Computed values

* MnPdPtNi in Pmmm, #47: DFT (PBE) ρ_calc 12.40 g cm⁻³, mean nearest-neighbour distance 2.675 Å, cell parameter a 3.711 Å, unit-cell edge length b 3.854 Å, c-axis length 3.886 Å, average Pd-site bond length (12 nearest neighbors) 2.699 Å